At the r2SCAN+rVV10 shifted to the HSE06 gap level, SbSe₂ (C2/m) shows a refractive index in the long-wavelength limit of 3.77, a high-frequency dielectric constant ε∞ of 14.2, a refractive index at 589 nm of 4.85, a long-wavelength refractive-index anisotropy of 0.795, a birefringence Δn at 589 nm of 1.770 and a photon energy hν at the 1 per micron onset of direct absorption of 1.30 eV.
According to DFT-r2SCAN, Nb₆Mo₅Ru intermetallic (Immm) has an E_f of -0.2 eV/atom.
At the DFT-r2SCAN level, La2Ir4SnGe3 (P-4m2) shows an unscreened intraband plasma energy of 3.78 eV, a smallest eigenvalue of the unscreened plasma frequency tensor of 2.30 eV, a lowest plasmon excitation energy of 15.85 eV, a solar absorptance of an opaque sample of 46 %, a T_lum (film thickness 10 nm) of 28 % and a width of the photon-energy range with hyperbolic dispersion of 0.13 eV.
According to r2SCAN+rVV10, Cs2Sc2UTe6 (C2/m) has a mean Bader charge on cesium atoms of 0.78 e, a mean Bader charge on scandium atoms of 1.71 e, a mean Bader charge on uranium atoms of 1.80 e and a mean Bader charge on tellurium atoms of -1.13 e.
At the DFT-r2SCAN level, NaGd(SO₄)₂ (P2₁/m) shows a ΘCW of -0.53 K.
At the DFT-r2SCAN level, ThRhSi3 (I4mm) shows an ε″ (interband, 3 eV) of 19 and an ε″ (interband, 5 eV) of 12.
At the DFT-r2SCAN level, Mg6In5Bi (Immm) shows a reflectance (λ = 450 nm) of 79 %, a reflectance (λ = 550 nm) of 78 %, a reflectance (λ = 633 nm) of 78 % and a reflectance (λ = 650 nm) of 78 %.
According to DFT-r2SCAN, CaY5 (Amm2) has a Drude plasma frequency of 1.72 eV, a vF,rms of 2.20 ×10⁵ m/s, an interconnect figure of merit ρλ of 39.0 ×10⁻¹⁶ Ω m², a minimum plasma frequency of 0.96 eV, a highest plasma frequency ωp in any direction of 2.13 eV and an electrical resistivity times electron mean free path (ρ·λ) for transport along the best axis of 26.5 ×10⁻¹⁶ Ω m².
According to r2SCAN+U, MnTiGeO₆ (P4₂nm) has a basal-plane hole effective mass of 1.5 m0 and a hole mass parallel to the c-axis of 2.2 m0.
At the DFT-r2SCAN level, La₂Rh₂Ga₃ intermetallic (C2/m) shows a dNN(Rh–Ga) of 2.59 Å and a dNN(La–Rh) of 2.87 Å.
According to DFT-r2SCAN, K2RuO3(OH)2 (P212121) has an electron effective mass for density of states calculations of 26 m0, a NC (300 K) of 3.3e+21 cm⁻³, a gap to the next-higher conduction band in the same spin channel of 0.00 eV, a mh* (DOS) of 18 m0, a 300 K effective density of valence-band states NV of 1.9e+21 cm⁻³ and a separation of the two highest valence bands in the VBM spin channel of 0.00 eV.
According to r2SCAN+rVV10, copper chromium sulfide (Cu₂CrS₄) (P4̄2m) has an atomic volume of 20 Å^3/atom.
According to DFT-r2SCAN, CrPd₄Au intermetallic (C2/m) has a mean Bader charge on chromium atoms of 1.03 e, a mean Bader charge on palladium atoms of -0.18 e and a mean Bader charge on gold atoms of -0.31 e.
According to r2SCAN+U, Co₆OF₁₁ (C2) has a 300 K effective density of valence-band states NV of 2e+21 cm⁻³, a separation of the two highest valence bands in the VBM spin channel of 0.00 eV and an energy spacing ΔE between the α- and β-spin valence-band tops of 0.03 eV.
At the DFT-r2SCAN level, PdAg₂Au₃ intermetallic (P2₁/m) shows a DOS at EF of 0.28 per eV per atom.
At the DFT-r2SCAN level, rubidium thallium tungsten oxide (RbTlW₂O₈) (P3̄m1) shows an E_f of -2.0 eV/atom.